DFT results

| crystal | symmetry | method | remark | conduction-band effective mass [m_e] |
|---|---|---|---|---|
| Au$_{2}$AlAsSe$_{4}$ | I$\bar{4}$ | HSE | doubtful | 0.56 |